We ran HSE06 on aluminum rhodium nickel carbide (AlRh2NiC) (#123) (remark: without LO-TO splitting) and found that its highest Γ-point phonon frequency is 513 cm^-1.